Simulation summary

Q: What does DFT-r2SCAN give for BeSbAs (Pna21, no. 33)?
A: The high-frequency dielectric constant ε_∞ is 11.37, the lowest zone-centre optical mode frequency is 61 cm⁻¹, the max. Gamma-point phonon frequency (incl. LO/TO splitting) is 511 cm⁻¹ and the inverse effective dielectric constant (1/ε_∞ − 1/ε_0) is 0.0028.

Task: estimate the DFT-r2SCAN result for CaFe2O4-type BaLa2O4.
Answer: high-frequency dielectric constant ε_∞ 4.22, lowest zone-centre optical mode frequency 44 cm⁻¹, max. Gamma-point phonon frequency (incl. LO/TO splitting) 549 cm⁻¹ and average polar-mode frequency ⟨ω⟩ 113 cm⁻¹

Task: estimate the DFT-r2SCAN result for LiAsTe2 (R-3m, no. 166).
Answer: high-frequency dielectric constant ε_∞ 20.29

Task: estimate the DFT-r2SCAN result for NaMgAs (P63mc, no. 186).
Answer: high-frequency dielectric constant ε_∞ 7.76

Q: What does DFT-r2SCAN give for ZrO(SO4) (I-4m2)?
A: The high-frequency dielectric constant ε_∞ is 3.50, the lowest zone-centre optical mode frequency is 18 cm⁻¹, the max. Gamma-point phonon frequency (incl. LO/TO splitting) is 1262 cm⁻¹ and the average polar-mode frequency ⟨ω⟩ is 135 cm⁻¹.

Q: What does DFT-r2SCAN give for BaLa2PdO5 (P4/mbm, no. 127)?
A: The high-frequency dielectric constant ε_∞ is 5.24, the lowest zone-centre optical mode frequency is 74 cm⁻¹, the max. Gamma-point phonon frequency (incl. LO/TO splitting) is 662 cm⁻¹ and the average polar-mode frequency ⟨ω⟩ is 113 cm⁻¹.

Task: estimate the DFT-r2SCAN result for TaO2(ClO2) (C2, no. 5).
Answer: high-frequency dielectric constant ε_∞ 4.15

Task: estimate the DFT-r2SCAN result for sodium azide (R-3m, no. 166).
Answer: high-frequency dielectric constant ε_∞ 2.29
In experiments on it, the electronic permittivity is 2.2.